- monoclinic Ga₈Pd₂Rh in C2/m: r²SCAN hyperbolic window width 0.00 eV, mean imaginary dielectric constant ε₂ due to interband transitions at wavelengths of 800 to 2500 nm 46
- monoclinic TiHf₅N₅ in C2/m: r²SCAN hyperbolic window width 0.00 eV, mean imaginary dielectric constant ε₂ due to interband transitions at wavelengths of 800 to 2500 nm 44
- rhombohedral SnGaCu in R-3m: r²SCAN hyperbolic window width 0.00 eV, mean imaginary dielectric constant ε₂ due to interband transitions at wavelengths of 800 to 2500 nm 22
- orthorhombic CuTb₂Ge₆ in Amm2: r²SCAN hyperbolic window width 0.00 eV, mean imaginary dielectric constant ε₂ due to interband transitions at wavelengths of 800 to 2500 nm 51
- tetragonal Al₃ZnLa₁₂ in P4/mmm: r²SCAN hyperbolic window width 0.00 eV, mean imaginary dielectric constant ε₂ due to interband transitions at wavelengths of 800 to 2500 nm 44
- monoclinic Tm₅S₇ in C2/m: r²SCAN hyperbolic window width 0.58 eV, mean imaginary dielectric constant ε₂ due to interband transitions at wavelengths of 800 to 2500 nm 3.3
- TiFe6Al in P4/mmm: r²SCAN hyperbolic window width 0.00 eV, mean imaginary dielectric constant ε₂ due to interband transitions at wavelengths of 800 to 2500 nm 47
- tetragonal In₃ZnAg₄Sr₂ in P-4m2: r²SCAN hyperbolic window width 0.00 eV, mean imaginary dielectric constant ε₂ due to interband transitions at wavelengths of 800 to 2500 nm 34
- orthorhombic PtNiVTa in Pmmm: r²SCAN hyperbolic window width 0.00 eV, mean imaginary dielectric constant ε₂ due to interband transitions at wavelengths of 800 to 2500 nm 43
- hexagonal Zr₄N₃S in P6₃/mmc: r²SCAN hyperbolic window width 0.00 eV, mean imaginary dielectric constant ε₂ due to interband transitions at wavelengths of 800 to 2500 nm 40
- orthorhombic Zn₁₀Ag₂Sc in Fmmm: r²SCAN hyperbolic window width 0.00 eV, mean imaginary dielectric constant ε₂ due to interband transitions at wavelengths of 800 to 2500 nm 49
- rhombohedral RhPdTe₆ in R-3: r²SCAN+rVV10 hyperbolic window width 0.00 eV, mean imaginary dielectric constant ε₂ due to interband transitions at wavelengths of 800 to 2500 nm 53
- Mg2RhPt5 in Pbam: r²SCAN hyperbolic window width 0.00 eV, mean imaginary dielectric constant ε₂ due to interband transitions at wavelengths of 800 to 2500 nm 43
- Mg14GaSn in P4/mmm: r²SCAN hyperbolic window width 0.00 eV, mean imaginary dielectric constant ε₂ due to interband transitions at wavelengths of 800 to 2500 nm 61
- tetragonal Pd₂RhFe in P4mm: r²SCAN hyperbolic window width 0.00 eV, mean imaginary dielectric constant ε₂ due to interband transitions at wavelengths of 800 to 2500 nm 49
- Ca2Au2Sn in Immm: r²SCAN hyperbolic window width 0.00 eV, mean imaginary dielectric constant ε₂ due to interband transitions at wavelengths of 800 to 2500 nm 38
- YMg3Ag2 in P63/mmc: r²SCAN hyperbolic window width 0.00 eV, mean imaginary dielectric constant ε₂ due to interband transitions at wavelengths of 800 to 2500 nm 40
- tetragonal Al₃InZn₄Sr₂ in P-4m2: r²SCAN hyperbolic window width 0.00 eV, mean imaginary dielectric constant ε₂ due to interband transitions at wavelengths of 800 to 2500 nm 19
- tetragonal Zn₄Pt₃Ni in I4/mmm: r²SCAN hyperbolic window width 0.00 eV, mean imaginary dielectric constant ε₂ due to interband transitions at wavelengths of 800 to 2500 nm 17
- Sr2NiPdAl4 in Amm2: r²SCAN hyperbolic window width 0.00 eV, mean imaginary dielectric constant ε₂ due to interband transitions at wavelengths of 800 to 2500 nm 35
- monoclinic Ag₄Pd₂La₃ in C2/m: r²SCAN hyperbolic window width 0.00 eV, mean imaginary dielectric constant ε₂ due to interband transitions at wavelengths of 800 to 2500 nm 35
- orthorhombic Zn₄CuY in Pmma: r²SCAN hyperbolic window width 0.00 eV, mean imaginary dielectric constant ε₂ due to interband transitions at wavelengths of 800 to 2500 nm 34
- Sc4NiPt2Zn in R-3m: r²SCAN hyperbolic window width 0.00 eV, mean imaginary dielectric constant ε₂ due to interband transitions at wavelengths of 800 to 2500 nm 24
- orthorhombic Zn₂Ag₂Ba₃ in Immm: r²SCAN hyperbolic window width 0.00 eV, mean imaginary dielectric constant ε₂ due to interband transitions at wavelengths of 800 to 2500 nm 32